Q: What does B3LYP-D4/C-PCM give for the second transition state in the aqueous cleavage of the In-O bond of In(OH)2(H2O)-OZn(OH)(H2O)2 (a cluster model of an oxide of In, Ga, Zn or Sn, such as IGZO or ITO) by F⁻ (3 further explicit waters, etchant at 1 mol/L, a path on which the metal first binds the new group; at this point: 2 H transfers)?
A: The In-O distance (bond to the leaving group) is 2.373 Å and the magnitude of the imaginary frequency is 855 cm-1.